DFT (r2SCAN) predicts that NaY(CN2)2 [R-3m] has an E_form of -0.8 eV atom⁻¹.
r2SCAN+U gives BiCoO3 (bismuth cobaltite) [Cc, #9] an E_form of -1.2 eV atom⁻¹.
r2SCAN+rVV10 gives SrPb [Cmcm] an E_form of -0.7 eV atom⁻¹.
r2SCAN+rVV10 predicts that AcN (actinium nitride) [R3m, #160] has an E_form of -1.4 eV atom⁻¹.
r2SCAN+rVV10 predicts that Na2LiGa3I12 [P2_1/c, #14] has an E_form of -0.9 eV atom⁻¹.
r2SCAN+D4 gives Cd6Se5Br2 [I-4m2, #119] an E_form of -0.8 eV atom⁻¹.
r2SCAN+rVV10 gives Sc3GaBr3 [Pm-3m, #221] an E_form of -1.3 eV atom⁻¹.
DFT (r2SCAN) predicts that Na2AuAs [Cmcm, #63] has an E_form of -0.6 eV atom⁻¹.
DFT (r2SCAN) predicts that LuMgPd2 [P4/mmm, #123] has an E_form of -0.8 eV atom⁻¹.
r2SCAN+rVV10 gives RbBr2 [C2/m, #12] an E_form of -1.3 eV atom⁻¹.
DFT (r2SCAN) predicts that La2FePdO6 [C2/m, #12] has an E_form of -2.4 eV atom⁻¹.
DFT (PBEsol) predicts that Zr6FeAl2 [P-62m, #189] has an E_form of -0.3 eV atom⁻¹.
DFT (r2SCAN) gives Cd6Ga7Nb3O24 [R-3c, #167] an E_form of -2.1 eV atom⁻¹.
r2SCAN+rVV10 gives Ag2CdGeO4 [Pmn21] an E_form of -1.1 eV atom⁻¹.
DFT (r2SCAN) predicts that Na2NiIrH6 [Fm-3m, #225] has an E_form of -0.3 eV atom⁻¹.
DFT (r2SCAN) gives YScCo4Ge2Si2 [P4/mmm] an E_form of -0.6 eV atom⁻¹.
r2SCAN+rVV10 predicts that chalcopyrite lithium aluminum telluride has an E_form of -0.8 eV atom⁻¹.
r2SCAN+rVV10 gives Y3CuO6 [C2/m, #12] an E_form of -3.1 eV atom⁻¹.
DFT (r2SCAN) predicts that PdZr3S6 [R-3, #148] has an E_form of -1.6 eV atom⁻¹.
r2SCAN+rVV10 predicts that CaCl2 [P4/nmm] (no spin) has an E_form of -2.7 eV atom⁻¹. As measured, CaCl2 (Pnnm) has a formation enthalpy of -795.4 kJ/mol, or -2.748 eV/atom (298 K).
DFT (r2SCAN) predicts that RbBiF4 [R-3m, #166] has an E_form of -2.7 eV atom⁻¹.
DFT (r2SCAN) gives LiMoBeB3 [P3m1, #156] an E_form of -0.2 eV atom⁻¹.
DFT (r2SCAN) gives GeHPO3 [Pc] an E_form of -1.5 eV atom⁻¹.
DFT (r2SCAN) predicts that ScBeAlSi2 [P3m1, #156] has an E_form of -0.3 eV atom⁻¹.